Computed values

Within r2SCAN+U, Al1 Cr3 Na4 O8 in R-3m, #166 is found to have an energy above hull of 10 meV/atom and a density of 4.19 g/cm³.
spinel CuCo2Se4 in Fd-3m was studied in r²SCAN, where its bulk modulus equals 102 GPa.
Cr1 Mn1 V2 in P4/mmm, #123 was studied in r²SCAN, where its absorption of a small sphere in water (400 to 700 nm) equals 7.5 μm²/μm³ and its absorption of a small sphere in water (700 to 1350 nm) equals 5.6 μm²/μm³.
Within r2SCAN+rVV10, I3 K1 Li2 in P-4m2, #115 is found to have an electron effective mass of 0.35 m_e.